Compound & Space group & Case & Functional & Computed band gap [eV] & observed \\
\hline
ordered Mg0.5Zn0.5O & P4/mmm & under biaxial strain of -1.5% in the (100) plane & GLLB-SC & 3.10 & Mg0.5Zn0.5O (alloy): band gap = 4.5 eV (film) \\
Ge1 Hf2 Mg1 O6 & R3 & - & HSE06 hybrid DFT & 4.08 & - \\
copper dibromide & C2/m & - & DFT-LDA & 0.00 & - \\
MnSi2 & Fm-3m & - & revPBE & 0.00 & - \\